First-principles data

| crystal | space group | functional | energy above the ground-state hull [meV/atom] | atomization energy per atom [eV per atom] | D_calc [g cm⁻³] |
|---|---|---|---|---|---|
| Ag3As11 | Cm, no. 8 | r2SCAN+rVV10 | 45 | 3.04 | 5.57 |